## tetragonal Be5ZnAs2Se3 (space group I-4m2, No. 119), bands: hse06, direction: fastest, kelvin: 300, field: 100, length: 50
ensemble Monte Carlo (on r2SCAN's valleys corrected by HSE06) results
remark: with couplings borrowed from higher states, still rising where the simulation ends
maximum drift velocity of electrons: 0.44 10⁷ cm/s

## orthorhombic ordered Hf0.5Zr0.5O2 (space group Cmmm, No. 65), temperature: 300, grain: 20
r2SCAN results
lattice thermal conductivity in its best direction at 300 K by the Boltzmann equation in r2SCAN: 27.52 W/(m K)
mean lattice thermal conductivity with one isotope of each element at 300 K by the Boltzmann equation in r2SCAN: 19.81 W/(m K)
share of the heat-carrying phonons' scattering that is by four-phonon collisions at 300 K by the Boltzmann equation in r2SCAN: 5.8 %
free path beyond which half of the heat is carried at 300 K by the Boltzmann equation in r2SCAN: 33.7 nm
lattice thermal conductivity along a at 300 K by the Boltzmann equation in r2SCAN: 16.58 W/(m K)
lattice thermal conductivity along b at 300 K by the Boltzmann equation in r2SCAN: 14.77 W/(m K)

## rhombohedral Hf2ZrB2C2 (space group R-3m, No. 166), spin-orbit: if heavy
the Boltzmann equation for a metal (on r2SCAN's electron-phonon coupling, with PBEsol's spin-orbit correction) results
phonon-limited resistivity at 300 K: 13.87 μΩ cm
phonon-limited resistivity at 300 K along the best direction in r2SCAN, with any correction for spin-orbit coupling: 12.70 μΩ cm
ratio of the highest to the lowest resistivity by direction in r2SCAN, with any correction for spin-orbit coupling: 1.14
mean free path of electrons at 300 K in r2SCAN, with any correction for spin-orbit coupling: 18.6 nm
Drude lifetime of the electrons at 300 K in r2SCAN, with any correction for spin-orbit coupling: 21.7 fs
resistivity at 300 K of a square wire 8 nm wide in r2SCAN, with any correction for spin-orbit coupling: 40.8 μΩ cm

## WSeS (space group Pnnm)
r2SCAN+D4 results
volume: 19.6 Å³/atom

## cubic (NO)(PF6) (space group P213, No. 198)
r2SCAN+rVV10 results
energy of formation: -2.13 eV/atom

## Rb2CuScCl6 (space group Fm-3m)
r2SCAN+U+rVV10 results
bulk modulus: 39 GPa

## TiWIr2Pt2Zn2 (space group P-4m2), (112) surface
r2SCAN results
surface energy: 2.00 J/m2

## orthorhombic NbGe (space group Cmcm, No. 63)
r2SCAN results
shear modulus: 53 GPa
Young's modulus: 143 GPa

## cubic ordered Zr0.5Ti0.5Fe2 (space group F-43m, No. 216)
r2SCAN results
net moment: 1.15 μB/atom

## orthorhombic Ac2AgSbSe5 (space group Pnma, No. 62)
r2SCAN+rVV10 results
volume: 27.4 Å³/atom

## monoclinic Zn2InGaAs2S2 (space group Pm, No. 6)
r2SCAN results
net moment: 0.00 μB/atom

## rhombohedral Ga3Al4 (space group R-3m, No. 166)
r2SCAN results
energy of formation: 0.05 eV/atom

## tetragonal FeNb11O12 (space group I4/mmm, No. 139)
r2SCAN+U results
net moment: 0.00 μB/atom

## orthorhombic NaAlAs4 (space group Pnma, No. 62), temperature: 600, bands: hse06, carriers: electrons, doping: 19
phonons at Γ and the response to a field (r2SCAN+rVV10) results
static permittivity, as AMSET was given it: 14.2
polar phonon's effective energy: 18 meV

## orthorhombic BeScAlTiO6 (space group Pna21, No. 33)
r2SCAN results
bulk modulus: 210 GPa

## monoclinic Nb2MoO8 (space group P21, No. 4)
HSE06 results
theoretical least direct gap: 3.87 eV

## NiO2 (space group R-3m)
r2SCAN results
shear modulus: 44 GPa
Young's modulus: 108 GPa

## orthorhombic HfSnSe3 (space group Pnma, No. 62), temperature: 600, bands: hse06, carriers: electrons, doping: 19
AMSET without the carriers' screening of phonons (r2SCAN's bands fitted to HSE06's, with spin-orbit coupling) results
Seebeck coefficient with 10¹⁹ electrons per cm³ at 600 K by AMSET: -450 μV/K
peak power factor with electrons at 600 K by AMSET: 11.5 μW/(cm K²)
peak power factor with electrons at 600 K by AMSET along the best axis: 34.0 μW/(cm K²)
ratio of the best axis's peak power factor with electrons at 600 K by AMSET to the worst axis's at that doping: 257.7
peak figure of merit with electrons at 600 K for an assumed lattice: 0.52

## orthorhombic K2Au3 (space group Immm, No. 71)
PBEsol results
shear modulus: 17 GPa
Young's modulus: 46 GPa

## tetragonal LuPt2CdBi2 (space group I-42d, No. 122)
r2SCAN+rVV10 results
density: 12.81 g/cm³
energy above competing phases: 35 meV/atom
cohesive energy: 4.54 eV/atom
states at Fermi level: 0.35 per eV per atom

## rhombohedral ordered LuI0.5Br2.5 (space group R3m, No. 160), temperature: 300
Boltzmann equation in PET-MAD, on a structure that the potential relaxed and DFT didn't results
share of the lattice thermal conductivity that is tunnelling between modes at 300 K by the Boltzmann equation in a learned potential: 21.01 %
share of the heat-carrying phonons' scattering that is by four-phonon collisions at 300 K by the Boltzmann equation in a learned potential: 18.4 %
free path beyond which half of the heat is carried at 300 K by the Boltzmann equation in a learned potential: 18.4 nm
lattice thermal conductivity along a at 300 K by the Boltzmann equation in a learned potential: 0.30 W/(m K)
lattice thermal conductivity along b at 300 K by the Boltzmann equation in a learned potential: 0.30 W/(m K)
lattice thermal conductivity along c at 300 K by the Boltzmann equation in a learned potential: 0.66 W/(m K)

## orthorhombic Sc3ReC4 (space group Immm, No. 71)
r2SCAN results
resistivity at 300 K of a square wire 8 nm wide in r2SCAN: 29.5 μΩ cm

## trigonal Mg2Al2S5 (space group P-3m1, No. 164)
optB86b-vdW results
density: 2.43 g/cm³
energy above competing phases: 35 meV/atom

## Cu3ScSe3 (space group R-3)
r2SCAN+rVV10 results
bulk modulus: 75 GPa